We ran HSE06 on r2SCAN+rVV10 geometries on Zr-doped wurtzite Al$_{0.75}$Sc$_{0.25}$N with Zr on 6.25% of cation sites and charge-compensating vacancies on 2.08% of cation sites (stress-free, one quasi-random Al32Sc12Zr3N48 cell, uniform polarization reversal through the layered hexagonal structure) (remark: not checked against measurements) and found that its barrier height for polarization switching is 84.9 meV per formula unit.
We ran LDA on wurtzite GaN doped with 16.7% La on the cation sites ((0001) film at 0% biaxial strain, one quasi-random Ga40La8N48 cell, lowest unconstrained path found for polarization reversal in 48 formula units) (remark: not checked against measurements) and found that its barrier height for polarization switching is 71.2 meV per formula unit.
When polar Pca2₁ Hf$_{0.5}$Zr$_{0.5}$O$_{2}$ containing Al on 6.25% of cation sites together with compensating O-site vacancies on 1.56% of O sites ((001) film at 0% biaxial strain, one quasi-random Hf15Zr15Al2O63 cell, uniform polarization reversal with oxygen crossing the cation planes, through Pbcm) is calculated with HSE06 on r2SCAN+rVV10 geometries (remark: not checked against measurements), the barrier height for polarization switching is 175.5 meV per formula unit.
We ran LDA on polar orthorhombic (Pca21) ZrO$_{2}$ with Ce on 9.38% of the cation sites (stress-free, one quasi-random Zr29Ce3O64 cell, uniform polarization reversal through the tetragonal structure) (remark: not checked against measurements) and found that its barrier height for polarization switching is 22.2 meV per formula unit, its E$_{reversed}$ − E$_{initial}$ (dopants fixed in place) is 3.0 meV per formula unit and its P$_{sp}$ (half the switching charge along c) is 51.2 μC/cm².
We ran GGA-PBEsol on wurtzite Al$_{0.67}$Sc$_{0.33}$N doped with 16.7% Ga on the cation sites (stress-free, one quasi-random Al24Sc16Ga8N48 cell, lowest unconstrained path found for polarization reversal in 48 formula units) (remark: not checked against measurements) and found that its barrier height for polarization switching is 66.4 meV per formula unit.
We ran r²SCAN on Y/Nb co-substituted Pca2₁ HfO$_{2}$ (Y on 6.25% of cation sites, Nb on 6.25% of cation sites) (stress-free, one quasi-random Hf28Y2Nb2O64 cell, uniform polarization reversal with oxygen crossing the cation planes, through Pbcm) (remark: not checked against measurements) and found that its barrier height for polarization switching is 169.0 meV per formula unit, its E$_{reversed}$ − E$_{initial}$ (dopants fixed in place) is 1.3 meV per formula unit and its P$_{sp}$ (half the switching charge along c) is 69.2 μC/cm².
When wurtzite AlN doped with 12.5% B on the cation sites (stress-free, one quasi-random Al42B6N48 cell, lowest unconstrained path found for polarization reversal in 48 formula units) is calculated with r2SCAN+rVV10 (remark: not checked against measurements), the barrier height for polarization switching is 81.6 meV per formula unit.
We ran r²SCAN on wurtzite AlN doped with 25% Sc on the cation sites ((0001) film at -3% biaxial strain, one quasi-random Al36Sc12N48 cell, lowest unconstrained path found for polarization reversal in 48 formula units) (remark: not checked against measurements) and found that its barrier height for polarization switching is 81.6 meV per formula unit.